Simulation summary

3R-lithium titanium disulfide by DFT-PBE => out-of-plane (c-axis) ρλ product 113.3 10⁻¹⁶ Ω m²
In₃Cu [P4/mmm, #123], in the AgIn₃ lattice by DFT-PBE => out-of-plane (c-axis) ρλ product 10.47 10⁻¹⁶ Ω m²
1T-titanium ditelluride [P3̄m1, #164] by PBE+D3(BJ) => out-of-plane (c-axis) ρλ product 47.58 10⁻¹⁶ Ω m²
Au₂Lu [I4/mmm, #139] by DFT-PBE => out-of-plane (c-axis) ρλ product 13.67 10⁻¹⁶ Ω m²
Mo₂Ni [P3̄m1, #164] by DFT-PBEsol => out-of-plane (c-axis) ρλ product 12.31 10⁻¹⁶ Ω m²
alpha-Ti [P63/mmc] by DFT-PBEsol => out-of-plane (c-axis) ρλ product 9.692 10⁻¹⁶ Ω m²
VTa₂CN₂ [P3m1, #156], in the Ta₂NbCN₂ lattice by DFT-PBEsol (remark: doubtful) => out-of-plane (c-axis) ρλ product 133.6 10⁻¹⁶ Ω m²
Sn₂AuCu₂Ni [I4mm, #107] by DFT-PBEsol => out-of-plane (c-axis) ρλ product 18.14 10⁻¹⁶ Ω m²
Os₂LuSi₂ [I4/mmm, #139], in the LaOs₂Si₂ lattice by DFT-PBE => out-of-plane (c-axis) ρλ product 10.05 10⁻¹⁶ Ω m²
VHf₂CN₂ [P3m1, #156] by DFT-PBE => out-of-plane (c-axis) ρλ product 24.53 10⁻¹⁶ Ω m²
AlB2-type zirconium diboride by DFT-PBEsol => out-of-plane (c-axis) ρλ product 24.59 10⁻¹⁶ Ω m²
Sn₅C [P3m1, #156] by DFT-PBEsol => out-of-plane (c-axis) ρλ product 61.66 10⁻¹⁶ Ω m²
ThCr2Si2-type Ru₂BaAs₂ by DFT-PBEsol => out-of-plane (c-axis) ρλ product 30.91 10⁻¹⁶ Ω m²
Ga₃CuCo [P3m1, #156], in the CoCuAl₃ lattice by DFT-PBE => out-of-plane (c-axis) ρλ product 24.91 10⁻¹⁶ Ω m²
WTa₂CN₂ [P3m1, #156] by DFT-PBEsol (remark: doubtful) => out-of-plane (c-axis) ρλ product 115.9 10⁻¹⁶ Ω m²
Pd₂CaP₂ [I4/mmm, #139] by DFT-PBE => out-of-plane (c-axis) ρλ product 9.714 10⁻¹⁶ Ω m²
Fe₂BaP₂ [I4/mmm, #139] by DFT-PBEsol => out-of-plane (c-axis) ρλ product 27.47 10⁻¹⁶ Ω m²
Ga₂Re [P6₃/mmc, #194] by DFT-PBEsol => out-of-plane (c-axis) ρλ product 20.43 10⁻¹⁶ Ω m²
ThCr2Si2-type Ir₂LuSi₂ [I4/mmm, #139] by DFT-PBEsol => out-of-plane (c-axis) ρλ product 11.25 10⁻¹⁶ Ω m²
rhombohedral trinickel diselenide by DFT-PBE => out-of-plane (c-axis) ρλ product 19.16 10⁻¹⁶ Ω m²
IrRuGeSi [P4mm, #99] by DFT-PBE => out-of-plane (c-axis) ρλ product 10.05 10⁻¹⁶ Ω m²
VZr₂CN₂ [P3m1, #156] by DFT-PBE => out-of-plane (c-axis) ρλ product 17.74 10⁻¹⁶ Ω m²
TaZr₂C₃ [P3̄m1, #164] by DFT-PBE => out-of-plane (c-axis) ρλ product 12.99 10⁻¹⁶ Ω m²
ordered Mo₀.₅W₀.₅ [P4/mmm, #123] by DFT-PBE => out-of-plane (c-axis) ρλ product 5.623 10⁻¹⁶ Ω m²
SbMoN [P4/nmm, #129] by DFT-PBEsol (remark: doubtful) => out-of-plane (c-axis) ρλ product 169.2 10⁻¹⁶ Ω m²
In₂Li₃ [R3̄m, #166] by DFT-PBE => out-of-plane (c-axis) ρλ product 23.22 10⁻¹⁶ Ω m²
Pb₃IrLa [I4mm, #107] by DFT-PBE => out-of-plane (c-axis) ρλ product 30.21 10⁻¹⁶ Ω m²
SrFe2P2 [I4/mmm] by DFT-PBEsol => out-of-plane (c-axis) ρλ product 19.32 10⁻¹⁶ Ω m²
hcp magnesium metal, at 1 GPa by DFT-PBE => out-of-plane (c-axis) ρλ product 8.908 10⁻¹⁶ Ω m²
Ru₃NbAl₂ [P4/mmm, #123] by DFT-PBEsol => out-of-plane (c-axis) ρλ product 11.88 10⁻¹⁶ Ω m²
Al₂Cu₂Ag [R3m, #160] by DFT-PBE => out-of-plane (c-axis) ρλ product 11.42 10⁻¹⁶ Ω m²
tantalum arsenide (TaAs) [P6̄2m, #189] by DFT-PBE => out-of-plane (c-axis) ρλ product 29.45 10⁻¹⁶ Ω m²